{"formula": "Zr3ScSb2", "sg": "#107", "xc": "r2SCAN meta-GGA", "net magnetic moment [μB per atom]": 0.00}
{"formula": "Nb15TiBa24O64", "sg": "#160", "xc": "r2SCAN meta-GGA", "remark": "the magnetic order is undecided", "net magnetic moment [μB per atom]": 0.01}
{"formula": "Ni3Ca4C5", "sg": "#12", "xc": "r2SCAN meta-GGA", "net magnetic moment [μB per atom]": 0.00}
{"formula": "NiCr3", "sg": "#65", "xc": "r2SCAN meta-GGA", "net magnetic moment [μB per atom]": 0.00}
{"formula": "CoYC", "sg": "#131", "xc": "r2SCAN+rVV10", "net magnetic moment [μB per atom]": 0.00}
{"formula": "Hf4LaN6", "sg": "#63", "xc": "r2SCAN meta-GGA", "net magnetic moment [μB per atom]": 0.00}
{"formula": "In2ZnSiAs4", "sg": "#121", "xc": "r2SCAN+rVV10", "net magnetic moment [μB per atom]": 0.00}
{"formula": "TiGe", "sg": "#225", "xc": "r2SCAN meta-GGA", "net magnetic moment [μB per atom]": 0.00}
{"formula": "Bi5In4LaBa4", "sg": "#104", "xc": "r2SCAN+rVV10", "net magnetic moment [μB per atom]": 0.00}
{"formula": "InNaSi2O6 clinopyroxene", "xc": "HSE06 hybrid DFT", "net magnetic moment [μB per atom]": 0.00}
{"formula": "ZnCd2Te2Se", "sg": "#44", "xc": "HSE06 hybrid DFT", "net magnetic moment [μB per atom]": 0.00}
{"formula": "AuPS4", "sg": "#2", "xc": "r2SCAN+rVV10", "net magnetic moment [μB per atom]": 0.00}
{"formula": "NiRb2F4", "sg": "#139", "xc": "r2SCAN meta-GGA", "net magnetic moment [μB per atom]": 0.00}
{"formula": "Sc4Bi3", "sg": "I-43d", "xc": "r2SCAN+rVV10", "net magnetic moment [μB per atom]": 0.43}
{"formula": "AuPd2Te6", "sg": "#162", "xc": "r2SCAN+rVV10", "net magnetic moment [μB per atom]": 0.00}
{"formula": "Ni2CsAs2", "sg": "#12", "xc": "r2SCAN+rVV10", "net magnetic moment [μB per atom]": 0.00}
{"formula": "Bi2ZnB2O7", "sg": "Pba2", "xc": "r2SCAN meta-GGA", "net magnetic moment [μB per atom]": 0.00}
{"formula": "AgAl5Se8", "sg": "P-42m", "xc": "r2SCAN+rVV10", "net magnetic moment [μB per atom]": 0.00}
{"formula": "Ga3PtCa4", "sg": "#25", "xc": "r2SCAN meta-GGA", "net magnetic moment [μB per atom]": 0.00}
{"formula": "Au5Mg2", "sg": "#15", "xc": "r2SCAN meta-GGA", "net magnetic moment [μB per atom]": 0.00}
{"formula": "MnPtZn2", "sg": "Fm-3m", "xc": "r2SCAN meta-GGA", "net magnetic moment [μB per atom]": 0.97}
{"formula": "Ir3RuO8", "sg": "#71", "xc": "r2SCAN meta-GGA", "net magnetic moment [μB per atom]": 0.04}
{"formula": "Y7Te2", "sg": "#62", "xc": "r2SCAN+rVV10", "remark": "the magnetic order is undecided", "net magnetic moment [μB per atom]": 0.07}
{"formula": "WTaN", "sg": "#129", "xc": "r2SCAN meta-GGA", "net magnetic moment [μB per atom]": 0.00}